La2PdIrIn4 (space group Amm2) by MACE-MPA-0 (machine-learned potential) -> isotropic shear modulus μ (Hill approximation) 24.86 GPa, Young's modulus (Voigt–Reuss–Hill average) 66.74 GPa, maximum phonon frequency at Γ (simulation cell) 141.5 cm-1, mixing energy relative to LaIrIn$_2$ and LaPdIn$_2$ in the Cmcm structure 1.990 meV atom⁻¹, VRH Poisson's ratio 0.342, isotropic aggregate V$_P$ 3.403 km/s
HfSrP$_2$O$_8$ (space group P$\bar{3}$m1) by PET-OMat-S (machine-learned potential) -> isotropic shear modulus μ (Hill approximation) 40.19 GPa, Young's modulus (Voigt–Reuss–Hill average) 101.3 GPa, elastic stiffness constant C$_{11}$ 165.6 GPa, elastic stiffness constant C$_{12}$ 86.76 GPa, elastic stiffness constant C$_{13}$ 27.93 GPa, elastic stiffness constant C$_{33}$ 83.83 GPa
AuK$_5$I$_4$ (space group C2/m) by PET-OMAD-S (machine-learned potential) -> isotropic shear modulus μ (Hill approximation) 5.49 GPa, Young's modulus (Voigt–Reuss–Hill average) 14.38 GPa, VRH Poisson's ratio 0.310, isotropic aggregate V$_P$ 2.358 km/s, transverse elastic wave velocity in the polycrystal 1.237 km/s, Debye temperature from elastic wave velocities 118.8 K
CaSr$_3$Cl$_8$ (space group I4/mmm) by DFT-PBEsol -> isotropic shear modulus μ (Hill approximation) 14.33 GPa, Young's modulus (Voigt–Reuss–Hill average) 38.33 GPa, elastic stiffness constant C$_{11}$ 77.68 GPa, elastic stiffness constant C$_{12}$ 20.27 GPa, elastic stiffness constant C$_{13}$ 20.18 GPa
Cd₅SSeTe₃ (space group No. 160) by PET-MAD-S 1.6 (machine-learned potential) -> isotropic shear modulus μ (Hill approximation) 14.04 GPa, Young's modulus (Voigt–Reuss–Hill average) 37.92 GPa, elastic stiffness constant C$_{11}$ 64.05 GPa, elastic stiffness constant C$_{12}$ 31.43 GPa, elastic stiffness constant C$_{13}$ 29.73 GPa, elastic stiffness constant C$_{33}$ 71.94 GPa
Au$_3$Fe (space group I4/mmm) by SevenNet-l3i5 (machine-learned potential) -> isotropic shear modulus μ (Hill approximation) 28.51 GPa, Young's modulus (Voigt–Reuss–Hill average) 80.29 GPa, elastic stiffness constant C$_{11}$ 162.0 GPa, elastic stiffness constant C$_{12}$ 121.7 GPa, elastic stiffness constant C$_{13}$ 146.4 GPa, elastic stiffness constant C$_{33}$ 202.9 GPa
Rb$_4$STe (space group R$\bar{3}$m) by DFT-PBEsol -> isotropic shear modulus μ (Hill approximation) 6.17 GPa, Young's modulus (Voigt–Reuss–Hill average) 16.24 GPa, elastic stiffness constant C$_{11}$ 21.73 GPa, elastic stiffness constant C$_{12}$ 10.99 GPa, elastic stiffness constant C$_{13}$ 11.11 GPa
LiK$_2$I$_2$Br (space group Immm) by PET-OMat-S (machine-learned potential) -> isotropic shear modulus μ (Hill approximation) 5.60 GPa, Young's modulus (Voigt–Reuss–Hill average) 14.63 GPa, VRH Poisson's ratio 0.305, isotropic aggregate V$_P$ 2.555 km/s, transverse elastic wave velocity in the polycrystal 1.353 km/s, Debye temperature from elastic wave velocities 134.1 K
Hg$_2$Au$_2$YMg (space group P$\bar{3}$m1) by PET-OMAD-S (machine-learned potential) -> isotropic shear modulus μ (Hill approximation) 21.85 GPa, Young's modulus (Voigt–Reuss–Hill average) 60.38 GPa, elastic stiffness constant C$_{11}$ 149.9 GPa, elastic stiffness constant C$_{12}$ 113.5 GPa, elastic stiffness constant C$_{13}$ 42.12 GPa, elastic stiffness constant C$_{33}$ 109.0 GPa
SrAl2O4 (space group P21/m) by rigid-ion Morse (force field) -> isotropic shear modulus μ (Hill approximation) 61.12 GPa, Young's modulus (Voigt–Reuss–Hill average) 161.8 GPa, maximum phonon frequency at Γ (simulation cell) 819.4 cm-1, VRH Poisson's ratio 0.323, isotropic aggregate V$_P$ 7.293 km/s, transverse elastic wave velocity in the polycrystal 3.726 km/s
BaSe$_3$ (space group Cmcm) by PET-OMAD-S (machine-learned potential) -> isotropic shear modulus μ (Hill approximation) 7.98 GPa, Young's modulus (Voigt–Reuss–Hill average) 21.14 GPa, VRH Poisson's ratio 0.324, isotropic aggregate V$_P$ 2.531 km/s, transverse elastic wave velocity in the polycrystal 1.292 km/s, Debye temperature from elastic wave velocities 135.1 K
HfSiGe$_2$O$_8$ (space group Cmmm) by PET-OMAD-S (machine-learned potential) -> isotropic shear modulus μ (Hill approximation) 129.1 GPa, Young's modulus (Voigt–Reuss–Hill average) 326.7 GPa, VRH Poisson's ratio 0.265, isotropic aggregate V$_P$ 7.700 km/s, transverse elastic wave velocity in the polycrystal 4.353 km/s, Debye temperature from elastic wave velocities 674.8 K
Zr$_3$MgP (space group Pm$\bar{3}$m) by MACE-MPA-0 (machine-learned potential) -> isotropic shear modulus μ (Hill approximation) 35.39 GPa, Young's modulus (Voigt–Reuss–Hill average) 93.47 GPa, elastic stiffness constant C$_{11}$ 206.9 GPa, elastic stiffness constant C$_{12}$ 26.79 GPa, elastic stiffness constant C$_{44}$ 16.68 GPa, VRH Poisson's ratio 0.321
Zn$_2$Cd$_2$S$_3$Se (space group P3m1) by PET-OMat-S (machine-learned potential) -> isotropic shear modulus μ (Hill approximation) 20.12 GPa, Young's modulus (Voigt–Reuss–Hill average) 53.83 GPa, elastic stiffness constant C$_{11}$ 79.84 GPa, elastic stiffness constant C$_{12}$ 40.76 GPa, elastic stiffness constant C$_{13}$ 37.50 GPa, elastic stiffness constant C$_{33}$ 110.1 GPa
CdPb$_4$Te$_5$ (space group R$\bar{3}$m) by GFN1-xTB (tight binding) -> isotropic shear modulus μ (Hill approximation) 28.09 GPa, Young's modulus (Voigt–Reuss–Hill average) 75.20 GPa, elastic stiffness constant C$_{11}$ 118.5 GPa, elastic stiffness constant C$_{12}$ 47.04 GPa, elastic stiffness constant C$_{13}$ 68.31 GPa, elastic stiffness constant C$_{33}$ 93.40 GPa
AlFrO$_2$ (space group Fd$\bar{3}$m) by DFT-r2SCAN -> isotropic shear modulus μ (Hill approximation) 54.27 GPa, Young's modulus (Voigt–Reuss–Hill average) 138.3 GPa, VRH Poisson's ratio 0.275, isotropic aggregate V$_P$ 5.068 km/s, transverse elastic wave velocity in the polycrystal 2.825 km/s
Cd3Mn3Se4Te2 (space group P3m1) by MACE-MPA-0 (machine-learned potential) (remark: not the ground state) -> isotropic shear modulus μ (Hill approximation) 13.39 GPa, Young's modulus (Voigt–Reuss–Hill average) 36.14 GPa, elastic stiffness constant C$_{11}$ 61.01 GPa, elastic stiffness constant C$_{12}$ 31.10 GPa, elastic stiffness constant C$_{13}$ 27.66 GPa, elastic stiffness constant C$_{33}$ 65.60 GPa
BiIn$_2$Al$_2$AsSb$_2$ (space group Fmm2) by MACE-MPA-0 (machine-learned potential) -> isotropic shear modulus μ (Hill approximation) 18.62 GPa, Young's modulus (Voigt–Reuss–Hill average) 48.98 GPa, VRH Poisson's ratio 0.316, isotropic aggregate V$_P$ 3.620 km/s, transverse elastic wave velocity in the polycrystal 1.879 km/s, Debye temperature from elastic wave velocities 197.4 K
CaSr$_3$N$_2$F$_2$ (space group R$\bar{3}$m) by PET-MAD-S 1.6 (machine-learned potential) -> isotropic shear modulus μ (Hill approximation) 40.85 GPa, Young's modulus (Voigt–Reuss–Hill average) 99.95 GPa, maximum phonon frequency at Γ (simulation cell) 473.0 cm-1, VRH Poisson's ratio 0.223, isotropic aggregate V$_P$ 5.220 km/s, transverse elastic wave velocity in the polycrystal 3.116 km/s
Mn$_4$MgSe$_2$Te$_3$ (space group I$\bar{4}$m2) by SevenNet-0 (machine-learned potential) -> isotropic shear modulus μ (Hill approximation) 10.61 GPa, Young's modulus (Voigt–Reuss–Hill average) 29.42 GPa, elastic stiffness constant C$_{11}$ 64.55 GPa, elastic stiffness constant C$_{12}$ 28.13 GPa, elastic stiffness constant C$_{13}$ 37.82 GPa, elastic stiffness constant C$_{33}$ 50.61 GPa
Zn$_3$MgCdS$_2$Te$_3$ (space group Cm) by PET-OMAD-S+D3(BJ) (machine-learned potential) -> isotropic shear modulus μ (Hill approximation) 20.30 GPa, Young's modulus (Voigt–Reuss–Hill average) 54.37 GPa, maximum phonon frequency at Γ (simulation cell) 351.0 cm-1, mixing energy relative to CdZn$_4$S$_2$Te$_3$ and CdMg$_4$S$_2$Te$_3$ in the Cm structure -25.00 meV atom⁻¹, VRH Poisson's ratio 0.339, isotropic aggregate V$_P$ 4.033 km/s
Ga$_2$SbBi (space group I$\bar{4}$2d) by PET-OMAD-S (machine-learned potential) -> isotropic shear modulus μ (Hill approximation) 21.29 GPa, Young's modulus (Voigt–Reuss–Hill average) 54.85 GPa, elastic stiffness constant C$_{11}$ 61.29 GPa, elastic stiffness constant C$_{12}$ 34.20 GPa, elastic stiffness constant C$_{13}$ 34.09 GPa, elastic stiffness constant C$_{33}$ 61.45 GPa
Hg₄SSeTe₂ (space group No. 156) by PET-MAD-S 1.6 (machine-learned potential) -> isotropic shear modulus μ (Hill approximation) 11.61 GPa, Young's modulus (Voigt–Reuss–Hill average) 31.89 GPa, elastic stiffness constant C$_{11}$ 57.27 GPa, elastic stiffness constant C$_{12}$ 35.48 GPa, elastic stiffness constant C$_{13}$ 30.85 GPa, elastic stiffness constant C$_{33}$ 70.60 GPa
RuCoCaGe$_2$ (space group I$\bar{4}$m2) by MACE-MPA-0 (machine-learned potential) -> isotropic shear modulus μ (Hill approximation) 47.47 GPa, Young's modulus (Voigt–Reuss–Hill average) 121.8 GPa, elastic stiffness constant C$_{11}$ 149.3 GPa, elastic stiffness constant C$_{12}$ 59.42 GPa, elastic stiffness constant C$_{13}$ 71.59 GPa, elastic stiffness constant C$_{33}$ 137.0 GPa